Calculated properties

gaseous CH3CHF2, name: 1,1-difluoroethane | CCSD(T)//ωB97X-D3(BJ) | vertical ionization energy: 12.83 eV | adiabatic ionization energy: 11.72 eV
gaseous YCl2, name: yttrium dichloride | ωB97M-V//ωB97X-D3(BJ) (remark: not checked against measurements) | vertical ionization energy: 6.65 eV | adiabatic ionization energy: 6.56 eV | vertical electron affinity: 1.42 eV | adiabatic electron affinity: 1.59 eV | anion vertical detachment energy: 1.71 eV